When BaCa$_2$MgSi$_2$O$_8$ [#147] is calculated with HSE06, the calculated band gap is 6.94 eV.
When ScNi$_4$Au [#216] is calculated with r2SCAN, the density ρ is 10.23 g cm⁻³, the E$_{compound}$ − E$_{competing}$ phases is -18 meV/atom, the E$_{coh}$ is 4.72 eV per atom and the Fermi-level density of states is 0.85 per eV per atom.
We ran r2SCAN on LiTaO$_2$ [#194] and found that its density ρ is 9.64 g cm⁻³, its E$_{compound}$ − E$_{competing}$ phases is -28 meV/atom and its E$_{coh}$ is 6.36 eV per atom.
When LiCdSb [P63mc] is calculated with r2SCAN, the G is 18 GPa and the modulus of elasticity is 47 GPa.
We ran r²SCAN+rVV10 on the (110) face of La$_2$Pd$_2$O$_5$ [#84] and found that its E$_{surf}$ is 1.49 J/m^2.
We ran r2SCAN on TaCoNi$_2$ [#38] and found that its incompressibility is 231 GPa.
When ZrOTe [#129] is calculated with r²SCAN+rVV10, the density ρ is 6.53 g cm⁻³, the E$_{compound}$ − E$_{competing}$ phases is 21 meV/atom and the E$_{coh}$ is 6.19 eV per atom.
We ran an independent-particle absorption spectrum (r²SCAN, shifted to G0W0's gap) on pyrochlore Lu$_2$Sn$_2$O$_7$ (gap: G0W0, wavelength: 589, thickness: 500) and found that its calculated blueshift of the optical absorption onset from the electronic band gap is 0.47 eV, its refractive index at a wavelength of 589 nm is 1.95 and its Δn(589 nm) is 0.000.
We ran r²SCAN+rVV10 on the (1-11) surface of PdSeI2 [P-1] and found that its E$_{surf}$ is 0.20 J/m^2.
When NbNiAs [#62] is calculated with r²SCAN, from the Fermi surface, the ⟨ω$_p$⟩ is 2.10 eV.
We ran r2SCAN on K$_2$AuBi [#63] and found that its formation energy is -0.53 eV per atom.
When Mg$_3$AlN [#221] is calculated with r2SCAN, the density ρ is 2.38 g cm⁻³, the E$_{compound}$ − E$_{competing}$ phases is 334 meV/atom, the E$_{coh}$ is 3.02 eV per atom and the Fermi-level density of states is 0.27 per eV per atom.